DFT results

Pd5Te(010) surface (No. 65), d_slab = 11.5 Å
functional: MACE-MPA-0 (machine-learned potential)
surface energy: 1.6 J/m²